Relaxed structures from a DFT study of the reaction Si-O + CH3OH → Si-OCH3 + H-O of one molecule with one Si-O bond in organosilicate glass (SiCOH) with one methyl group to each Si (modelled as Si22C22O33H66)

They can include metastable forms, forms that only their symmetry keeps from distorting, and reference structures, such as a clean host or a free molecule. Many lattices were held, and may come from another functional. Learned potentials proposed many of the starting structures, and made any amorphous part.

A cell of the film after the reaction (23 C, 70 H, 34 O and 22 Si atoms), relaxed in r2SCAN+rVV10:
149
Lattice="11.7805 -0.0868 0.4694 -0.0951 12.0112 -0.5051 0.4679 -0.5009 11.1745" pbc="T T T"
O 1.191 5.597 0.033
O 0.97 10.401 0.213
H 8.271 9.808 0.39
H 5.529 8.8 0.484
Si 2.515 10.754 0.615
C 10.698 0.078 0.721
H 11.219 1.04 0.79
Si 2.644 5.752 0.772
H 2.136 1.128 0.897
C 8.904 9.041 0.852
H 10.35 3.357 0.99
H 3.863 0.849 1.144
H 9.438 4.87 1.063
H 6.796 11.743 1.143
O 7.238 2.762 1.242
O 2.828 7.307 1.192
H 10.305 11.805 1.231
H 8.246 8.3 1.306
C 2.862 0.534 1.46
H 5.837 7.372 1.482
C 5.438 8.394 1.495
H 9.496 9.533 1.624
C 9.775 4.011 1.656
O 2.962 9.839 1.887
H 2.838 3.613 2.006
Si 3.682 8.382 2.087
H 6.076 8.996 2.15
C 2.837 4.678 2.257
Si 8.307 3.174 2.409
H 10.465 4.395 2.412
H 2.732 0.749 2.523
H 5.848 0.874 2.486
H 1.016 2.597 2.475
H 5.831 11.209 2.539
C 6.518 0.023 2.637
H 3.822 4.9 2.689
H 11.536 8.115 2.76
H 2.084 4.849 3.03
H 7.18 5.243 3.127
O 8.722 1.771 3.165
H 11.092 2.1 3.197
C 0.218 2.551 3.217
H 9.227 7.763 3.216
H 1.046 9.06 3.158
O 8.851 11.221 3.326
H 0.211 11.252 3.433
C 7.437 4.289 3.606
Si 7.922 0.475 3.739
H 7.637 8.355 3.697
C 11.78 8.677 3.669
O 11.009 9.887 3.718
C 3.623 7.942 3.889
H 11.796 3.479 4.044
H 6.51 3.828 3.961
C 8.691 8.324 3.984
O 0.979 -0.069 4.141
H 4.282 7.091 4.097
H 3.398 11.442 4.142
H 2.62 7.669 4.234
Si 9.451 10.008 4.214
H 4.616 0.777 4.428
H 8.053 4.506 4.486
H 3.972 8.782 4.502
Si 0.587 1.426 4.618
H 11.605 8.06 4.558
H 8.769 7.749 4.912
H 4.161 4.758 5.079
C 4.115 0.159 5.178
O 7.387 0.801 5.24
H 0.999 5.225 5.182
H 6.655 10.006 5.173
H 4.794 11.642 5.239
H 1.72 9.716 5.449
O 1.877 1.939 5.477
H 5.659 5.495 5.671
O 9.354 10.465 5.78
H 6.542 8.412 5.927
C 4.717 5.035 5.981
O 11.063 1.345 6.063
C 6.72 9.472 6.128
H 0.222 10.35 6.132
C 1.33 5.199 6.227
Si 3.079 1.194 6.285
H 2.002 4.345 6.335
H 1.882 6.123 6.421
C 1.154 9.827 6.379
O 6.469 2.921 6.512
H 4.128 5.784 6.516
H 7.567 6.31 6.492
Si 7.347 1.574 6.649
H 0.887 8.832 6.749
H 5.883 9.836 6.725
O 3.916 2.419 6.938
Si 8.385 9.79 6.91
Si 5.059 3.555 7.024
O 8.804 1.98 7.175
H 8.251 4.89 7.276
Si 10.413 2.067 7.359
O 10.776 3.657 7.388
O 9.16 8.452 7.375
O 2.477 0.295 7.502
C 7.929 5.919 7.45
O 10.74 6.311 7.527
Si 2.113 10.818 7.595
O 6.631 0.61 7.745
Si 11.641 4.967 7.786
H 5.285 7.757 7.851
O 3.552 10.111 7.931
Si 9.33 6.971 8.015
H 7.083 5.903 8.143
O 8.214 10.807 8.178
H 1.609 7.651 8.414
O 5.165 3.976 8.593
H 2.92 6.515 8.789
H 10.694 0.175 8.863
C 10.953 1.238 8.901
H 7.943 3.659 8.925
C 5.451 8.155 8.855
H 12.038 1.314 9.028
H 6.534 8.227 9.015
O 1.301 11.01 8.992
Si 7.097 -0.186 9.084
Si 4.636 9.797 9.106
O 5.74 10.997 9.131
H 2.298 2.995 9.202
C 2.087 7.084 9.217
O 12.038 4.859 9.376
H 3.193 1.504 9.524
O 9.427 7.18 9.621
H 5.066 7.419 9.569
H 10.475 1.666 9.786
C 3.004 2.516 9.889
H 2.497 7.798 9.936
Si 4.564 3.485 10.029
C 8.208 3.654 9.982
Si 0.893 5.946 10.042
H 9.295 3.558 10.057
O 11.355 9.033 10.095
O 7.619 0.842 10.212
Si 0.412 10.402 10.209
H 7.93 4.631 10.396
O 3.921 9.787 10.548
Si 10.433 7.836 10.722
O 5.694 2.582 10.774
Si 7.299 2.315 10.856
H 2.506 2.446 10.861
O 4.291 4.853 10.884
O 11.446 6.662 11.235
H 10.262 -0.274 11.298

A cell of the film after the gas was taken out (22 C, 66 H, 33 O and 22 Si atoms), relaxed in r2SCAN+rVV10:
143
Lattice="11.7805 -0.0868 0.4694 -0.0951 12.0112 -0.5051 0.4679 -0.5009 11.1745" pbc="T T T"
O 1.051 5.613 0.009
O 0.836 10.809 0.272
C 10.445 0.272 0.533
H 10.892 1.27 0.541
Si 2.421 10.871 0.649
Si 2.518 5.733 0.716
H 7.886 9.384 0.711
H 2.768 1.294 0.935
H 5.446 8.96 0.86
H 10.196 3.623 1.091
O 2.749 7.291 1.092
C 8.769 8.854 1.082
H 7.226 11.753 1.08
O 7.168 2.787 1.203
H 9.292 5.137 1.195
H 10.09 0.056 1.546
H 4.188 0.532 1.627
H 8.419 7.968 1.622
C 3.094 0.533 1.65
H 5.615 7.402 1.672
C 9.588 4.245 1.758
C 5.231 8.422 1.789
H 9.277 9.512 1.789
O 2.699 9.814 1.852
H 2.522 3.613 1.999
H 0.751 1.571 2.085
Si 3.41 8.368 2.131
C 2.674 4.673 2.217
H 6.044 0.629 2.407
Si 8.108 3.352 2.416
H 6.315 10.977 2.398
C 6.849 -0.095 2.559
H 10.239 4.581 2.573
H 3.696 4.776 2.604
H 5.795 8.897 2.598
H 2.774 0.827 2.652
C 0.127 2.107 2.802
H 0.406 3.164 2.786
H 10.869 1.946 2.946
H 1.983 4.963 3.014
H 6.773 5.354 2.964
H 11.238 9.108 3.087
O 8.596 2.039 3.272
O 9.215 11.588 3.438
C 7.071 4.443 3.497
Si 8.048 0.592 3.766
H 6.162 3.921 3.814
C 3.053 7.888 3.881
H 9.753 8.532 3.868
C 10.648 9.144 4.01
H 3.535 6.94 4.139
H 1.976 7.777 4.052
H 3.398 11.263 4.163
H 7.608 4.739 4.405
H 4.652 0.577 4.508
Si 0.245 1.424 4.496
Si 10.256 10.881 4.479
H 3.427 8.646 4.58
H 11.241 8.686 4.808
H 7.473 8.936 4.892
O 11.731 -0.272 4.998
H 0.516 5.044 5.044
O 1.718 1.659 5.132
H 4.047 4.921 5.08
C 4.045 0.018 5.226
O 7.315 0.78 5.21
H 6.609 10.412 5.348
H 1.359 9.935 5.357
H 4.627 11.53 5.421
C 7.118 9.528 5.745
O 10.896 2.067 5.871
H 5.427 5.631 5.938
C 1.008 5.069 6.024
H 1.665 5.944 6.04
O 9.577 10.953 5.968
Si 2.873 1.109 6.136
H 1.622 4.168 6.113
C 4.482 5.094 6.069
O 6.162 2.875 6.331
H 6.384 8.922 6.284
H 7.676 6.618 6.352
C 1.1 9.691 6.393
Si 7.155 1.627 6.57
H 3.799 5.737 6.631
H 1.356 8.643 6.567
O 3.582 2.439 6.738
Si 8.542 10.024 6.818
Si 4.787 3.504 6.94
H 11.796 9.703 6.968
O 8.571 2.163 7.093
Si 10.165 2.385 7.28
H 8.229 5.208 7.265
O 9.375 8.732 7.319
O 2.19 0.299 7.37
C 7.949 6.261 7.352
O 10.348 3.973 7.571
Si 1.95 10.84 7.553
O 6.48 0.673 7.699
O 10.789 6.564 7.652
Si 11.492 5.099 7.79
H 5.153 7.929 7.812
O 3.442 10.288 7.922
H 7.062 6.325 7.988
Si 9.358 7.26 8.005
O 8.049 10.864 8.129
H 10.692 0.318 8.488
O 4.961 3.771 8.532
H 1.441 7.774 8.482
C 10.821 1.389 8.67
H 11.888 1.575 8.831
H 2.812 6.697 8.826
C 5.338 8.317 8.819
H 7.713 3.846 8.941
O 1.107 11.044 8.924
Si 6.972 -0.1 9.043
H 6.42 8.409 8.958
Si 4.506 9.942 9.102
H 2.133 2.873 9.221
O 5.614 11.136 9.164
O 12.072 4.904 9.305
C 1.954 7.215 9.271
H 3.033 1.384 9.534
H 4.977 7.566 9.53
H 10.29 1.638 9.593
O 9.281 7.455 9.618
C 2.841 2.394 9.906
Si 4.394 3.379 10.008
H 9.086 3.747 10.049
C 7.994 3.797 9.995
Si 0.793 5.998 10.023
H 2.335 7.929 10.004
O 7.556 0.947 10.124
O 11.231 9.128 10.328
H 7.68 4.739 10.462
O 3.75 9.896 10.529
Si 12.031 10.499 10.694
Si 7.176 2.376 10.831
O 5.554 2.545 10.789
O 4.123 4.782 10.804
Si 10.292 7.894 10.825
H 2.34 2.317 10.877
H 10.05 -0.215 11.034
O 11.278 6.64 11.164

A cell of the film with the gas or its products, at a minimum along the reaction's path (23 C, 70 H, 34 O and 22 Si atoms), relaxed in r2SCAN+rVV10:
149
Lattice="11.7805 -0.0868 0.4694 -0.0951 12.0112 -0.5051 0.4679 -0.5009 11.1745" pbc="T T T"
O 1.46 5.68 -0.175
H 5.726 9.935 -0.104
C 6.671 9.402 0.043
O 0.932 10.974 0.197
C 10.435 0.268 0.482
H 10.879 1.268 0.473
Si 2.915 5.745 0.56
Si 2.496 10.874 0.62
H 3.126 1.25 1.013
O 3.294 7.275 0.96
H 6.775 9.2 1.107
O 7.385 2.766 1.249
H 10.39 3.632 1.245
H 7.24 11.743 1.169
H 9.479 5.142 1.325
H 8.264 7.567 1.263
C 9.186 8.151 1.336
H 10.073 0.059 1.494
C 3.274 0.45 1.745
H 2.969 3.57 1.73
H 8.942 9.139 1.734
O 2.636 9.724 1.753
H 4.353 0.323 1.863
C 9.761 4.25 1.895
H 0.813 1.408 2.05
C 2.959 4.623 2.03
H 9.847 7.633 2.035
Si 3.105 8.253 2.267
H 6.162 0.747 2.523
Si 8.254 3.361 2.5
H 6.315 11.084 2.548
H 0.572 3.064 2.635
H 3.884 4.801 2.592
H 5.491 8.858 2.604
C 6.912 -0.038 2.656
H 2.862 0.769 2.706
C 0.223 2.032 2.724
H 10.382 4.582 2.735
H 2.116 4.765 2.71
H 0.923 7.196 2.822
H 10.963 1.908 2.868
H 6.912 5.384 2.904
C 4.701 8.393 3.2
H 11.271 9.064 3.228
O 8.689 2.065 3.407
C 1.823 7.508 3.364
C 7.162 4.486 3.485
H 5.056 7.404 3.514
O 9.344 11.587 3.451
Si 8.165 0.584 3.829
H 6.23 3.979 3.754
H 2.248 6.624 3.845
H 9.759 8.592 4.018
H 4.568 8.999 4.103
C 10.686 9.155 4.148
H 1.52 8.192 4.157
H 3.464 11.253 4.275
H 7.642 4.802 4.417
Si 0.328 1.446 4.455
Si 10.354 10.913 4.54
H 4.726 0.557 4.605
H 7.67 9.192 4.76
H 0.555 5.133 4.85
O 11.836 -0.253 5.043
O 1.814 1.724 5.046
H 11.245 8.69 4.963
H 4.227 5.018 5.077
C 4.091 0.031 5.324
O 7.49 0.668 5.308
H 1.413 10.092 5.303
H 6.599 10.301 5.608
H 4.647 11.575 5.565
O 10.987 2.114 5.824
H 1.675 4.147 5.813
C 1.103 5.079 5.798
H 1.804 5.916 5.826
C 7.301 9.473 5.753
O 9.68 11.013 6.035
Si 2.89 1.173 6.131
C 4.618 5.114 6.095
H 5.558 5.675 6.052
O 6.199 2.774 6.165
H 8.086 6.53 6.236
H 6.75 8.618 6.151
H 2.132 8.822 6.313
C 1.44 9.671 6.312
H 0.439 9.29 6.545
Si 7.277 1.64 6.566
O 3.616 2.497 6.728
H 3.899 5.695 6.681
Si 4.906 3.47 6.871
Si 8.69 10.011 6.851
O 8.652 2.328 7.029
Si 10.26 2.455 7.234
O 2.082 0.419 7.331
C 8.178 6.293 7.303
H 8.35 5.218 7.39
O 9.567 8.766 7.404
O 10.519 4.028 7.55
H 4.901 8.198 7.547
Si 1.974 10.955 7.525
Si 11.716 5.112 7.674
O 11.021 6.595 7.654
O 6.662 0.747 7.776
H 7.224 6.528 7.787
Si 9.575 7.255 8.025
O 3.509 10.669 7.989
O 8.123 10.806 8.171
H 1.616 7.86 8.345
H 10.782 0.367 8.43
O 5.246 3.638 8.447
H 6.394 8.594 8.411
C 5.309 8.507 8.514
C 10.866 1.438 8.63
O 0.71 4.955 8.624
H 3.065 6.863 8.593
H 11.919 1.657 8.837
O 0.999 10.987 8.814
H 7.982 3.857 9.011
Si 7.13 -0.062 9.1
C 2.195 7.303 9.089
Si 4.574 10.112 9.072
H 2.401 2.791 9.201
H 5.113 7.711 9.238
O 5.743 11.239 9.242
H 3.326 1.322 9.545
H 10.289 1.658 9.531
O 9.466 7.361 9.643
Si 1.143 5.985 9.821
H 2.558 8.004 9.845
C 3.122 2.341 9.89
Si 4.687 3.311 9.937
H 8.267 9.824 9.883
C 8.249 3.8 10.069
H 9.341 3.775 10.14
O 7.831 0.933 10.157
H 7.906 4.729 10.543
O 11.315 9.062 10.509
O 3.839 9.921 10.498
O 4.503 4.764 10.656
H 7.119 7.943 10.685
Si 12.039 10.505 10.68
O 5.815 2.482 10.761
O 8.262 9.692 10.845
H 2.64 2.281 10.872
Si 7.436 2.357 10.869
Si 10.492 7.71 10.872
H 10.041 -0.238 10.985
O 11.578 6.496 10.952

A cell of the film with the gas or its products, at a minimum along the reaction's path (23 C, 70 H, 34 O and 22 Si atoms), relaxed in r2SCAN+rVV10:
149
Lattice="11.7805 -0.0868 0.4694 -0.0951 12.0112 -0.5051 0.4679 -0.5009 11.1745" pbc="T T T"
O 1.181 5.603 0.101
O 0.994 11.206 0.141
H 6.514 7.12 0.267
C 10.352 0.322 0.57
H 10.695 1.361 0.565
Si 2.521 10.854 0.569
Si 2.683 5.623 0.755
H 8.047 9.323 0.89
H 3.696 1.062 1.08
O 3.081 7.151 1.106
H 7.518 11.82 1.087
O 7.421 2.73 1.247
C 8.996 8.874 1.199
H 10.327 3.857 1.342
H 9.297 5.288 1.399
H 5.483 9.212 1.463
H 10.045 0.07 1.59
O 2.435 9.639 1.65
C 3.456 0.294 1.823
H 8.767 7.969 1.772
H 9.493 9.58 1.868
H 0.887 1.645 2.018
H 2.663 3.492 2.02
C 9.63 4.417 1.975
H 4.401 -0.054 2.247
C 2.813 4.55 2.248
Si 3.274 8.347 2.201
H 6.265 0.609 2.381
C 5.063 8.788 2.382
H 6.622 10.97 2.361
Si 8.185 3.402 2.524
C 7.105 -0.069 2.553
H 2.879 0.748 2.634
H 0.396 3.242 2.622
C 0.211 2.168 2.7
H 3.828 4.652 2.652
H 5.662 7.911 2.656
H 10.967 1.898 2.844
H 10.197 4.791 2.835
H 6.612 5.267 2.849
H 2.11 4.826 3.039
H 11.501 9.241 3.139
H 5.173 9.523 3.188
O 8.698 2.145 3.444
C 6.953 4.422 3.461
O 9.431 11.693 3.483
H 6.079 3.819 3.728
Si 8.216 0.637 3.824
H 1.534 7.554 3.791
C 2.606 7.774 3.825
H 10.024 8.642 3.926
H 3.128 6.86 4.13
C 10.907 9.273 4.059
H 3.477 11.315 4.337
Si 0.398 1.583 4.425
H 7.373 4.817 4.392
Si 10.488 11.006 4.52
H 2.776 8.518 4.606
H 7.841 9.422 4.609
H 4.781 0.583 4.657
O 1.907 1.881 4.95
H 11.508 8.834 4.862
O 11.944 -0.121 5.017
H 4.339 5.113 5.208
H 0.762 5.154 5.151
O 7.437 0.711 5.257
C 4.108 0.101 5.372
H 1.519 10.042 5.416
C 7.438 9.541 5.622
H 6.649 10.297 5.56
H 4.624 11.659 5.654
O 11.084 2.227 5.841
H 6.98 8.59 5.902
O 9.81 11.066 6.013
Si 2.903 1.293 6.096
C 1.214 5.138 6.15
H 1.821 4.233 6.229
C 4.716 5.194 6.232
H 5.677 5.717 6.2
H 1.872 6.009 6.225
O 6.222 2.826 6.282
H 8.277 6.315 6.324
C 1.328 9.804 6.466
Si 7.286 1.645 6.563
H 0.25 9.657 6.585
H 1.815 8.853 6.698
O 3.63 2.586 6.753
H 4.017 5.807 6.806
Si 8.776 10.075 6.791
O 8.695 2.299 6.96
Si 4.929 3.528 6.982
H 4.346 8.519 7.147
O 1.993 0.573 7.238
Si 10.282 2.511 7.222
O 9.654 8.814 7.309
C 8.18 6.402 7.413
O 10.464 4.095 7.553
H 7.225 6.887 7.633
Si 1.896 11.176 7.553
O 6.692 0.735 7.768
H 8.158 5.391 7.824
O 11.023 6.646 7.793
H 5.998 8.669 7.779
Si 11.657 5.143 7.871
Si 9.6 7.377 8.059
C 4.945 8.613 8.059
O 8.188 10.828 8.111
O 3.41 10.964 8.098
H 10.863 0.436 8.388
H 1.664 7.722 8.537
C 10.854 1.499 8.634
O 5.174 3.652 8.582
H 4.817 7.709 8.654
O 0.897 11.322 8.816
H 11.865 1.778 8.943
O 0.399 4.955 8.929
H 2.96 6.549 8.861
H 7.999 3.706 8.968
Si 4.495 10.14 8.992
Si 7.144 -0.121 9.075
O 5.764 11.143 9.175
H 2.335 2.588 9.343
C 2.148 7.127 9.318
H 10.185 1.636 9.488
H 3.38 1.173 9.553
H 6.555 6.409 9.721
O 9.466 7.632 9.673
C 3.118 2.149 9.97
Si 4.595 3.239 10.048
C 8.241 3.705 10.032
H 2.595 7.811 10.042
H 9.33 3.672 10.131
Si 0.943 5.973 10.09
H 7.75 8.366 10.065
O 7.766 0.867 10.191
O 6.819 8.398 10.342
O 11.451 9.204 10.435
O 3.844 9.835 10.45
H 7.897 4.656 10.454
C 6.421 7.054 10.599
Si 12.053 10.701 10.678
O 4.226 4.631 10.808
Si 7.408 2.305 10.886
O 5.79 2.493 10.862
H 5.365 7.067 10.86
Si 10.502 7.975 10.908
H 2.693 1.988 10.967
H 9.947 -0.248 11.087
O 11.446 6.68 11.193

A cell of the film with the gas or its products, at a minimum along the reaction's path (23 C, 70 H, 34 O and 22 Si atoms), relaxed in r2SCAN+rVV10:
149
Lattice="11.7805 -0.0868 0.4694 -0.0951 12.0112 -0.5051 0.4679 -0.5009 11.1745" pbc="T T T"
C 8.146 10.088 -0.011
O 1.105 5.811 0.069
O 9.254 9.211 0.224
O 1.122 10.644 0.184
H 8.483 11.105 0.197
H 2.795 1.153 0.557
Si 2.684 10.796 0.616
Si 2.619 5.877 0.687
H 7.317 9.84 0.659
C 11.103 0.582 0.78
H 9.592 4.712 0.839
H 6.953 7.292 0.84
H 11.713 1.478 0.928
H 7.854 5.793 0.978
O 7.164 2.794 1.123
H 10.367 3.159 1.12
C 7.942 6.874 1.054
O 2.972 7.406 1.103
H 4.318 0.687 1.302
C 3.235 0.552 1.36
C 9.769 3.944 1.592
H 6.853 -0.033 1.654
H 10.748 0.257 1.764
H 2.656 3.709 1.871
H 5.719 8.779 1.853
O 2.903 9.912 1.963
C 2.79 4.76 2.144
H 8.202 7.127 2.087
H 2.892 0.944 2.319
Si 8.222 3.212 2.304
H 10.388 4.399 2.374
Si 3.337 8.387 2.366
H 1.172 1.97 2.523
H 3.806 4.862 2.549
H 6.029 11.094 2.515
C 6.592 0.021 2.712
C 5.158 8.37 2.698
H 5.842 0.809 2.805
H 11.201 9.08 2.756
H 2.081 4.999 2.941
H 5.527 7.357 2.898
H 6.942 5.211 3.046
O 8.686 1.856 3.103
C 0.413 2.328 3.219
H 11.236 2.265 3.163
O 9.065 11.388 3.364
H 0.665 3.35 3.513
C 7.308 4.288 3.504
H 9.695 8.482 3.471
H 5.379 8.983 3.579
H 1.362 7.72 3.714
C 10.615 9.038 3.682
Si 8.02 0.525 3.753
H 3.465 11.618 3.847
H 6.443 3.74 3.895
C 2.435 7.842 3.885
H 4.231 1.215 4.049
H 2.835 6.884 4.231
Si 10.225 10.724 4.302
O 11.558 11.659 4.265
H 7.933 4.552 4.364
H 11.184 8.484 4.436
Si 0.201 1.28 4.704
H 2.571 8.561 4.699
C 4.047 0.468 4.826
H 4.148 5.04 4.982
H 7.436 8.811 4.975
H 0.745 5.187 5.146
H 5.017 0.14 5.209
O 7.471 0.841 5.254
H 6.655 10.341 5.402
H 1.416 10.235 5.494
O 1.478 1.329 5.7
H 5.626 5.648 5.744
C 7.137 9.448 5.816
O 9.692 10.67 5.848
C 4.644 5.21 5.943
H 8.06 6.452 5.941
O 10.697 1.769 5.979
Si 3.022 1.174 6.171
H 1.733 4.16 6.21
C 1.156 5.087 6.157
O 6.158 2.87 6.306
H 1.833 5.932 6.317
H 6.389 8.9 6.397
H 4.051 5.937 6.505
C 1.107 10.159 6.542
Si 7.16 1.644 6.607
O 3.536 2.66 6.593
H 0.893 9.112 6.772
Si 8.614 9.937 6.817
Si 4.82 3.62 6.859
H 8.275 5.07 7.028
C 8.065 6.143 6.993
H 11.944 10.618 7.109
O 8.508 2.21 7.272
Si 10.124 2.312 7.389
H 7.065 6.306 7.402
O 3.092 0.228 7.479
O 10.468 3.894 7.534
O 9.307 8.655 7.528
O 6.432 0.646 7.667
O 10.823 6.503 7.661
Si 2.357 10.913 7.661
Si 11.559 5.054 7.834
Si 9.329 7.087 7.94
H 5.401 7.646 7.863
O 3.575 9.879 8
O 8.206 10.99 7.997
O 4.968 3.876 8.455
H 1.252 7.869 8.494
H 10.51 0.334 8.807
C 10.779 1.395 8.835
H 7.69 3.746 8.813
H 2.661 6.831 8.831
H 11.872 1.475 8.884
C 5.517 8.001 8.89
Si 7.008 -0.152 8.965
O 5.786 10.876 9.04
H 6.587 8.023 9.127
Si 4.721 9.646 9.133
O 1.724 11.44 9.067
H 2.095 3.153 9.179
C 1.788 7.328 9.276
H 2.904 1.597 9.423
O 12.06 4.884 9.385
O 9.044 6.952 9.541
H 5.052 7.259 9.549
H 10.377 1.822 9.758
C 2.787 2.603 9.826
O 11.57 9.687 9.849
Si 4.387 3.496 9.931
C 7.917 3.773 9.879
H 9.005 3.81 9.987
H 2.148 8.057 10.003
O 7.457 0.901 10.105
Si 0.726 6.055 10.063
H 8.287 9.528 10.12
Si 0.69 10.852 10.184
H 7.503 4.711 10.263
H 10.869 9.268 10.398
O 4.099 9.67 10.625
O 5.507 2.605 10.72
O 4.165 4.916 10.72
Si 7.123 2.365 10.76
H 2.307 2.526 10.808
Si 9.618 7.1 11.054
O 11.129 6.546 11.201
H 10.704 0.357 11.349

A cell of the film after the reaction (23 C, 70 H, 34 O and 22 Si atoms), relaxed in r2SCAN+rVV10:
149
Lattice="11.7805 -0.0868 0.4694 -0.0951 12.0112 -0.5051 0.4679 -0.5009 11.1745" pbc="T T T"
O 1.12 5.79 0.025
O 1.083 10.677 0.174
O 9.33 9.143 0.28
H 8.565 11.04 0.29
C 8.204 10.015 0.399
H 2.789 1.16 0.539
Si 2.65 10.802 0.598
C 11.08 0.627 0.739
Si 2.619 5.877 0.672
H 11.684 1.535 0.834
H 6.965 7.289 0.835
H 7.801 5.749 0.889
H 9.65 4.813 0.995
C 7.937 6.82 1.017
O 7.204 2.844 1.116
O 2.945 7.408 1.101
H 4.337 0.645 1.191
H 10.374 3.218 1.153
C 3.255 0.547 1.317
H 7.756 9.897 1.387
H 6.866 -0.01 1.621
H 10.758 0.336 1.745
C 9.796 3.981 1.682
H 5.679 8.809 1.699
H 2.63 3.713 1.867
O 2.857 9.921 1.949
C 2.78 4.763 2.134
H 8.218 7.013 2.057
H 2.988 0.955 2.292
Si 8.228 3.243 2.333
Si 3.337 8.407 2.341
H 1.202 1.857 2.486
H 10.42 4.35 2.504
H 3.799 4.854 2.533
H 5.967 11.168 2.474
C 5.17 8.428 2.591
C 6.58 0.069 2.673
H 5.86 0.89 2.732
H 5.565 7.432 2.817
H 11.112 9.044 2.797
H 2.078 5.017 2.932
O 8.674 1.877 3.127
H 11.286 2.235 3.115
H 6.91 5.223 3.057
C 0.46 2.266 3.172
H 0.759 3.281 3.444
H 5.424 9.083 3.432
O 9.039 11.395 3.363
C 7.276 4.302 3.519
H 9.622 8.469 3.561
Si 7.997 0.538 3.747
C 10.548 9.027 3.736
H 1.416 7.841 3.813
H 3.456 11.614 3.835
H 6.409 3.743 3.888
C 2.505 7.874 3.903
H 4.259 1.196 4.05
H 2.853 6.878 4.194
Si 10.183 10.731 4.323
O 11.534 11.638 4.273
H 7.878 4.568 4.395
H 11.13 8.487 4.49
Si 0.208 1.261 4.679
H 2.757 8.555 4.724
C 4.052 0.451 4.822
H 4.18 5.029 4.97
H 7.405 8.862 4.966
H 0.653 5.179 5.055
H 5.013 0.102 5.211
O 7.429 0.823 5.247
H 6.608 10.366 5.449
H 1.442 10.185 5.479
O 1.478 1.308 5.684
H 5.612 5.669 5.79
C 7.104 9.466 5.831
O 10.711 1.795 5.928
C 4.637 5.202 5.95
O 9.64 10.72 5.868
C 1.11 5.092 6.047
H 7.971 6.487 5.968
H 1.702 4.173 6.081
Si 3.023 1.166 6.159
H 1.781 5.947 6.173
O 6.158 2.859 6.318
H 6.368 8.889 6.397
H 4.003 5.906 6.497
C 1.107 10.156 6.521
Si 7.157 1.627 6.609
O 3.531 2.656 6.577
H 0.862 9.123 6.783
Si 8.587 9.94 6.832
Si 4.817 3.61 6.859
H 8.308 5.067 6.972
C 8.052 6.129 7.001
H 11.956 10.64 7.048
O 8.523 2.183 7.243
Si 10.137 2.304 7.351
O 3.092 0.229 7.474
O 10.464 3.887 7.517
H 7.072 6.226 7.475
O 9.314 8.643 7.476
Si 2.349 10.913 7.647
O 6.449 0.633 7.684
O 10.816 6.492 7.663
Si 11.566 5.045 7.784
Si 9.324 7.087 7.927
H 5.376 7.649 7.867
O 3.566 9.88 7.99
O 8.181 10.945 8.055
O 4.964 3.865 8.455
H 1.222 7.893 8.495
H 10.525 0.319 8.762
C 10.812 1.375 8.78
H 11.906 1.439 8.806
H 7.736 3.699 8.772
O 0.355 4.946 8.838
H 2.662 6.892 8.809
C 5.534 8.026 8.88
Si 7.001 -0.159 8.998
O 1.705 11.439 9.047
H 6.614 8.08 9.059
Si 4.704 9.654 9.133
O 5.747 10.907 9.077
H 2.107 3.128 9.202
C 1.773 7.347 9.264
H 2.938 1.583 9.444
O 9.029 6.992 9.529
H 5.122 7.284 9.574
H 10.438 1.812 9.711
C 2.808 2.588 9.848
C 7.936 3.768 9.84
O 11.525 9.716 9.836
Si 4.4 3.497 9.94
H 9.022 3.824 9.974
Si 0.745 6.024 10.011
H 2.109 8.067 10.012
O 7.466 0.903 10.126
H 7.501 4.713 10.179
Si 0.657 10.876 10.164
H 10.836 9.281 10.389
O 4.051 9.644 10.612
O 5.531 2.62 10.73
O 4.182 4.922 10.719
Si 7.147 2.381 10.758
H 2.331 2.505 10.831
H 7.924 9.321 10.792
Si 9.626 7.057 11.037
O 11.12 6.454 11.134
H 10.66 0.37 11.325
